First-principles data

Calculations on the reaction SiH2(NEt2)2 → SiH2(NEt2)* + NEt2* (dissociative adsorption) on clean, OH-free siloxane surface of α-quartz SiO2(0001) (1.44 nm² cell) with r2SCAN+rVV10 (remark: one edge is a state of the slab's back; the saddle may be that of another motion) yield a calculated thin-slab Eg at the TS including surface states of 3.63 eV.

Calculations on the etch step (*N)2(*NH)SiH + HF(g) → (*N)(*NH)SiHF + *NH (HF breaking the Si-N back bond (to *N)) on β-Si3N4 (0001) slab, Si-H coverage 6.0 nm⁻² and NH coverage 6.0 nm⁻² (1.50 nm² cell) with HSE06-D3(BJ)//r2SCAN+rVV10 yield a calculated energy gap Eg of the thin slab with its surface states prior to the reaction of 4.91 eV, a slab HOMO energy vs. vacuum before the reaction step of -5.74 eV, a slab conduction band minimum (CBM) including surface states, relative to vacuum, before reaction of -0.83 eV and a calculated electronic gap of the thin slab model with surface-bound products, counting surface states of 4.94 eV.

With r2SCAN+rVV10, we obtain for the reaction AsH2C(CH3)3(g) + CH3* → AsHC(CH3)3* + CH4(g) (exchange with a surface group; the molecule's H atom bonds to the surface group's C atom, and the rest of the molecule stays on the surface) at a surface Ga atom on otherwise uncovered GaP(110) (a neighbouring P bears H, 1.25 nm² cell) (remark: its k-points omit Γ, so the gap may be too wide) a calculated initial band gap Eg of the thin slab with its surface states of 1.90 eV, a calculated thin-slab Eg at the TS including surface states of 1.96 eV and a calculated E_LUMO − E_HOMO of the thin slab after the step (surface states counted, any volatile product removed) of 1.59 eV.

Calculations on the etch step (*Si)2(*SiCl)Si• + Cl2(g) → (*Si)2(*SiCl)SiCl + Cl(g) (the dangling bond taking Cl from Cl2) on Si(100)-(2×1), with one Cl on each dimer atom (1.18 nm² cell) with HSE06-D3(BJ)//r2SCAN+rVV10 (remark: its electronic state is in doubt; its k-points omit Γ, so the gap may be too wide) yield a calculated Eg of the thin slab at the TS, surface states included of 0.62 eV.

Calculations on the etch step *Ga + *NH + HF(g) + HF(g) → *Ga-F + *NH-H + HF(g) (HF splitting its H-F bond over Ga and NH, with a second HF as the proton's relay) on GaN(10-10) surface with one NH2 on every surface Ga atom and one H on every surface N atom (0.99 nm² cell) with HSE06-D3(BJ)//r2SCAN+rVV10 yield a calculated energy gap Eg of the thin slab with its surface states prior to the reaction of 3.57 eV, a slab HOMO energy vs. vacuum before the reaction step of -5.74 eV and a slab conduction band minimum (CBM) including surface states, relative to vacuum, before reaction of -2.17 eV.

Calculations on the etch step *GaCl2 + Cl2(g) → *GaCl2-Cl + Cl (on 1 As), where Cl is shared with Ga (Cl2 splitting its Cl-Cl bond; once the site has reacted with 2 Cl2) on pristine GaAs(110) (1.35 nm² cell) with HSE06-D3(BJ)//r2SCAN+rVV10 (remark: its k-points omit Γ, so the gap may be too wide; the molecule first splits at other atoms; the saddle covers only a later part of the step) yield a calculated Eg of the thin slab at the TS, surface states included of 2.12 eV.

With HSE06-D3(BJ)//r2SCAN+rVV10, we obtain for the reaction O-H* + Ti(OEt)4 → O-Ti(OEt)3* + EtOH (first ligand exchange) on hydroxylated α-Al2O3(0001) surface bearing 15.3 bridging OH per nm² (1.37 nm² cell) a calculated initial band gap Eg of the thin slab with its surface states of 5.60 eV, a slab HOMO energy vs. vacuum before reaction of -6.36 eV, a lowest unoccupied orbital energy of the unreacted slab on the vacuum scale of -0.76 eV, a calculated thin-slab Eg at the TS including surface states of 5.26 eV, a calculated E_LUMO − E_HOMO of the thin slab after the step (surface states counted, any volatile product removed) of 5.15 eV and an energy of the slab's highest occupied state with respect to vacuum after reaction and desorption of any gaseous byproduct of -6.42 eV.

With HSE06-D3(BJ)//r2SCAN+rVV10, we obtain for a neutral P atom on N's site in AlN(0001) covered with H (H on three top atoms in four, 1.00 nm² cell) (remark: includes a rearrangement of the surface; its k-points omit Γ, so the gap may be too wide) a calculated band gap of the slab model including surface states for P located in the second atomic layer of 4.72 eV, a HOMO energy of the slab with P in the second atomic layer vs. vacuum of -8.11 eV, a slab LUMO energy with P in the second atomic layer, vacuum-referenced of -3.39 eV, a calculated surface-state-inclusive slab gap, P in the 6th atomic layer of 4.76 eV, a highest occupied level of the slab (with P in the sixth atomic layer, relative to vacuum) of -8.65 eV and a lowest unoccupied level of the slab (with P in the sixth atomic layer, relative to vacuum) of -3.89 eV.

With HSE06-D3(BJ)//r2SCAN+rVV10, we obtain for the etch step *OH + *OH → *O + H2O(g) (H2O forming from OH and a neighbouring OH; once the site has reacted with 2 HCl) on clean (110) face of GeO2 in the tetragonal rutile structure (1.07 nm² cell) (remark: sensitive to the slab's thickness) a calculated Eg of the thin slab at the TS, surface states included of 3.22 eV, a calculated post-step slab gap (thin slab, incl. surface states, free of gaseous products) of 3.22 eV, an E_HOMO − E_vac of the slab (after the step, any gaseous product desorbed) of -9.13 eV and a lowest unoccupied energy level of the slab relative to vacuum after the reaction step and removal of any gaseous product of -5.91 eV.

Calculations on the etch step (*Ge)2(*GeBr)GeBr + H2O(g) + H2O(g) → (*Ge)2(*GeBr)Ge(OH) + HBr(g) + H2O(g) (H2O replacing Br, with a second H2O as the proton's relay) on dimerized Ge(100)-(2×1) with one terminal Ge-Br bond per dimer atom (1.28 nm² cell) with HSE06-D3(BJ)//r2SCAN+rVV10 (remark: its k-points omit Γ, so the gap may be too wide) yield a calculated energy gap Eg of the thin slab with its surface states prior to the reaction of 1.63 eV, a slab HOMO energy vs. vacuum before the reaction step of -6.29 eV, a slab conduction band minimum (CBM) including surface states, relative to vacuum, before reaction of -4.66 eV, a calculated post-step slab gap (thin slab, incl. surface states, free of gaseous products) of 1.65 eV, an E_HOMO − E_vac of the slab (after the step, any gaseous product desorbed) of -6.23 eV and a lowest unoccupied energy level of the slab relative to vacuum after the reaction step and removal of any gaseous product of -4.58 eV.

Calculations on the etch step *Ta + *OH + HF(g) + H2O(g) → *Ta-F + H2O(g) + H2O(g) (HF turning OH into H2O, with H2O as the proton's relay) on amorphous Ta2O5 with 4.7 OH per nm² (at a site with one Ta that starts bonded to O at 1.88, O at 1.89, O at 1.90, O at 1.91 and O at 2.05 Å, 1.27 nm² cell) with HSE06-D3(BJ)//r2SCAN+rVV10 (remark: one patch of a glass that a learned potential made; the surface is metastable, as it has a lower form) yield a calculated energy gap Eg of the thin slab with its surface states prior to the reaction of 4.80 eV, a slab HOMO energy vs. vacuum before the reaction step of -7.42 eV, a slab conduction band minimum (CBM) including surface states, relative to vacuum, before reaction of -2.62 eV, a calculated post-step slab gap (thin slab, incl. surface states, free of gaseous products) of 4.78 eV, an E_HOMO − E_vac of the slab (after the step, any gaseous product desorbed) of -7.83 eV and a lowest unoccupied energy level of the slab relative to vacuum after the reaction step and removal of any gaseous product of -3.04 eV.

Calculations on the reaction O-H* + O-GaMe2* → (O)2GaMe* + CH4 (later ligand exchange; following O-H* + GaMe3 → O-GaMe2* + CH4; the grafted Ga is bonded to one O and one OH of the surface) on hydroxylated m-HfO2(-111) surface with 2.3 nm⁻² terminal and 2.3 nm⁻² bridging OH (1.31 nm² cell) with HSE06-D3(BJ)//r2SCAN+rVV10 yield a calculated initial band gap Eg of the thin slab with its surface states of 5.44 eV, a slab HOMO energy vs. vacuum before reaction of -7.17 eV, a lowest unoccupied orbital energy of the unreacted slab on the vacuum scale of -1.73 eV, a calculated thin-slab Eg at the TS including surface states of 5.21 eV, a calculated E_LUMO − E_HOMO of the thin slab after the step (surface states counted, any volatile product removed) of 5.51 eV and an energy of the slab's highest occupied state with respect to vacuum after reaction and desorption of any gaseous byproduct of -7.12 eV.